Calculated properties

TaNb2C3 (space group P-3m1), W at the Nb position (W_Nb), 1 of 8 replaced
functional: DFT-PBE
remark: doubtful: it includes the strain energy of another functional's geometry
substitution energy E_sub: 1.60 eV